Calculated properties

Calculations on Ga4As3Bi [Amm2] (Imm2 order) with PBEsol yield a calculated band gap of 0.0 eV.

Calculations on ScGa5B2N8 [P3m1] (on the lattice of ScAl5B2N8) with r2SCANh yield a calculated band gap of 3.2 eV.

With HSE06+D3(BJ), we obtain for orthorhombic W2VSnS8 [Imm2] (ε_biax = -0.75% in the (010) plane) a calculated band gap of 0.0 eV.

Calculations on orthorhombic Ca2NiZn2 [Immm] with PBEsol+DMFT yield a calculated band gap of 0.0 eV.